Computed values

Rh3NaB in #191 by GGA-PBEsol (remark: doubtful) => D(E) averaged from about 0.2 eV below to about 0.2 eV above EF 0.977 states/eV per atom
Cs2TiSe3 in Cmcm, on the lattice of Cs2ZrSe3 by GGA-PBEsol => calculated Eg 1.10 eV